DFT results

At the PBEsol level, the (100) MoPt2-type VNi2 surface (d_slab = 7.5 Å) shows a surface energy γ of 3.00 J/m².

At the SevenNet-0+D3(BJ) (machine-learned potential) level, In3GaSe4 (Cm, No. 8) shows an average volume per atom of 28.6 A^3/atom.

At the PBE level, the (11-20) PbCdSeTe surface (R3m, No. 160) (d_slab = 6.5 Å) shows a surface energy γ of 0.17 J/m².

According to PBEsol, neutral C at an interstitial site in TaWMo2N4 (P3m1, No. 156) (calculated in a cell of 32 atoms) has a largest atomic shift in the host crystal of 0.797 Å.

At the r2SCAN level, the (11-20) NbWCN surface (P3m1, No. 156) (d_slab = 4.4 Å) shows an E_vac − EF of 4.16 eV.

At the PBEsol level, the (11-20) surface of MgHgZnTe3 (P3m1) (11.2 Å film) shows an average nearest-neighbor distance of 2.681 Å, a film thickness (nucleus to nucleus) of 9.648 Å and a shortest interatomic distance d_min of 2.574 Å.

According to PBE, the (10-10) wurtzite gallium nitride surface (d_slab = 11.0 Å) has a surface energy γ of 1.62 J/m².

According to PET-OMat-S (machine-learned potential), a neutral vacancy on the P sublattice (site 6 of 7) in GaAl6P7 (Cm, No. 8) (relative to the pure elements, supercell of 42 atoms) has a formation enthalpy of 3.65 eV.